Simulation summary

r²SCAN+U predicts that calcium scandium uranium oxide (Ca2ScUO6) (#14) has a magnetisation of 0.087 T.
r²SCAN+rVV10 predicts that C7H4Ag2O6S (#2) has an energy above hull of 236 meV/atom, a cohesive energy of 5.01 eV/atom and a density of 3.30 g/cm³.
r2SCAN gives the Pd-Au compound Pd2Au7 (#162) a unscreened plasma energy of free electrons of 7.43 eV, a plasmonic quality −ε1/ε2 at 633 nm of 0.75, a sunlight absorbed by an opaque piece of 30 %, a daylight through a 10 nm film of 34 %, a width of hyperbolic range of 0.00 eV and a mean interband ε2 from 800 to 2500 nm of 17.
r²SCAN+rVV10 gives lanthanum palladium silver antimonide (La2PdAgSb4) (#115) a resistivity times mean free path along worst axis of 38.0 ×10⁻¹⁶ Ω m².
r²SCAN+U shifted to the HSE06 gap gives barium cobalt vanadium oxide (BaCoV2O8) (#147) a refractive index at 589 nm (across c) of 2.44 and a refractive index at 589 nm (along c) of 2.38.
r2SCAN predicts that RhPt6Cu (P4/mmm) (remark: metallic, and in good metals electrons carry most of the heat) has a bulk over shear modulus of 2.94, a longitudinal sound speed of 4.41 km/s, a transverse sound speed of 2.14 km/s, a mean sound speed of 2.40 km/s, a Debye temperature of 292 K and a minimum lattice thermal conductivity of 0.80 W/(m K).
r2SCAN predicts that Nb12Zn3Sn (Pmmm) has an interband ε2 (0.5 eV) of 165, an interband ε2 (0.75 eV) of 70, an interband ε2 (1 eV) of 33, an interband ε2 (1.25 eV) of 32, an interband ε2 (1.5 eV) of 35 and an interband ε2 (2 eV) of 26.
r²SCAN+U gives Bi3 Fe3 O12 Sr1 Ti1 (#146) a shear modulus of 52.6 GPa, a Young's modulus of 137 GPa, a Poisson ratio of 0.30, a density of 7.49 g/cm³, a hydrostatic bulk modulus of 112 GPa and a universal anisotropy index of 1.5.
r2SCAN predicts that Hf2ZrPd2 (P4/mbm) has a unscreened plasma energy of free electrons of 2.56 eV, a least unscreened plasma energy over polarisations of 2.31 eV, a lowest plasmon of 14.41 eV, a plasmonic quality −ε1/ε2 at 633 nm of 0.36, a sunlight absorbed by an opaque piece of 38 % and a daylight through a 10 nm film of 25 %.
r²SCAN+rVV10 predicts that ordered Sr0.8Ca0.2Te (#139) has an electrons per atom (filled shells, Te 5s) of 1.8, a band centre from the valence band top (filled shells, Te 5s) of -9.79 eV, an electrons per atom (filled shells, Te 5p) of 5.4 and a band centre from the valence band top (filled shells, Te 5p) of -1.37 eV.
r2SCAN gives CH7NO (#61) a r2SCAN gap without the coupling of 5.71 eV.
r2SCAN predicts that the Mo-Ni-Pt compound MoNi4Pt3 (#71) has a mean Bader charge (Mo) of 1.14 e, a mean Bader charge (Ni) of 0.20 e and a mean Bader charge (Pt) of -0.65 e.
r2SCAN predicts that niobium zinc antimonide (Nb5ZnSb2) (#140) has an interband ε2 (3 eV) of 15 and an interband ε2 (5 eV) of 9.9.
r2SCAN predicts that calcium rhodium iridium carbide (CaRh2IrC) (#123) has a magnetisation of 0.033 T and a spin polarisation at Fermi level of 0.0 %.
r²SCAN+rVV10 predicts that rubidium indium tin chloride (RbInSnCl6) (#149) has a mean Bader basin volume (Rb) of 29.0 Å³, a mean Bader basin volume (In) of 13.6 Å³, a mean Bader basin volume (Sn) of 22.9 Å³ and a mean Bader basin volume (Cl) of 34.9 Å³.
r²SCAN+U gives cesium lanthanum neptunium oxide (Cs4LaNp3O12) (#139) a field gradient Vzz (Cs) of 8.79 ×10²¹ V/m², a field gradient's asymmetry (Cs) of 0.54, a quadrupole coupling size (Cs) of 0.729 MHz, a highest NQR line (Cs) of 0.151 MHz, a field gradient Vzz (La) of 7.53 ×10²¹ V/m² and a field gradient's asymmetry (La) of 0.00.
r2SCAN gives the Hf-Co-Al compound HfCo4Al8 (#139) a shear modulus of 103 GPa, a Young's modulus of 253 GPa, a Poisson ratio of 0.23, a density of 5.99 g/cm³, a hydrostatic bulk modulus of 158 GPa and a universal anisotropy index of 0.22.
r2SCAN predicts that the La-Mg-Ag-Sn compound LaMg2Ag2Sn2 (#166) has a calculated band gap of 0.0 eV.
r2SCAN gives lithium manganese uranium selenide (Li3MnU2Se6) (#12) a sizes of spin moments (with spin-orbit coupling, Mn) of 4.46 μB and a sizes of spin moments (with spin-orbit coupling, U) of 2.17 μB.
r²SCAN+rVV10 predicts that KPbSb (P63mc) has a mean electron effective mass of 0.26 m_e.
r2SCAN gives B1 Hf2 Se1 (#166) an absorption of a small sphere in water (400 to 700 nm) of 13 μm²/μm³ and an absorption of a small sphere in water (700 to 1350 nm) of 8.8 μm²/μm³.
r²SCAN shifted to the HSE06 gap gives potassium manganese sulfide (K2Mn3S4) (#13) a refractive index at long wavelengths of 2.10, an electronic permittivity of 4.41, a refractive index at 589 nm of 2.19, a birefringence at long wavelengths of 0.098, a birefringence at 589 nm of 0.121 and a Abbe number of 16.
r2SCAN gives the Ba-Rh-Pt-In compound Ba2RhPtIn4 (#38) an interband ε2 (0.5 eV) of 47, an interband ε2 (0.75 eV) of 42, an interband ε2 (1 eV) of 27, an interband ε2 (1.25 eV) of 27, an interband ε2 (1.5 eV) of 18 and an interband ε2 (2 eV) of 14.
r2SCAN predicts that the Pd-Pt-Al compound Pd2Pt8Al (#71) has a mean Bader charge (Pd) of 0.15 e, a mean Bader charge (Pt) of -0.32 e and a mean Bader charge (Al) of 2.27 e.
HSE06 gives rubidium uranium molybdenum oxide (Rb2U3MoO12) (#12) a sizes of the largest moments within atomic spheres (Mo) of 1.00 μB.
r²SCAN+U+rVV10 gives NiTeO4 (P2/m) a shear modulus of 47.0 GPa, a Young's modulus of 116 GPa, a Poisson ratio of 0.23, a density of 5.83 g/cm³, a hydrostatic bulk modulus of 44.2 GPa and a universal anisotropy index of 7.3.
r²SCAN+U gives Br2 Ce1 Cl1 (#11) a magnetisation of 0.099 T.
r2SCAN gives actinium protactinium tin nitride (Ac2PaSnN5) (#36) a calculated least direct gap with spin-orbit coupling of 1.78 eV.
r2SCAN gives the Ta-Nb-Pd compound Ta2Nb2Pd (#69) a field gradient Vzz (Ta) of 2.47 ×10²¹ V/m², a field gradient's asymmetry (Ta) of 0.29, a quadrupole coupling size (Ta) of 189 MHz, a highest NQR line (Ta) of 40.2 MHz, a field gradient Vzz (Nb) of 3.84 ×10²¹ V/m² and a field gradient's asymmetry (Nb) of 0.24.
HSE06 gives Os1 Sb1 Te1 (#14) a calculated band gap of 1.4 eV.
r2SCAN gives the Co-Ni-Pt compound Co3Ni2Pt2 (#12) a shear modulus of 90.6 GPa, a Young's modulus of 239 GPa, a Poisson ratio of 0.32, a density of 13.3 g/cm³, a hydrostatic bulk modulus of 220 GPa and a universal anisotropy index of 1.2.
r²SCAN+rVV10 predicts that C6H5FN2O4 (#7) (remark: elastically unstable) has an elastic constant (C11) of 15.5 GPa, an elastic constant (C12) of 8.6 GPa, an elastic constant (C13) of 11.7 GPa, an elastic constant (C22) of 13.5 GPa, an elastic constant (C23) of 8.1 GPa and an elastic constant (C33) of 25.6 GPa.